crystal, space group, method, min. optical phonon freq. at Γ (imag. as negative) [cm-1]
Cu2Co3Ni3, P4mm, EAM (force field), 145.6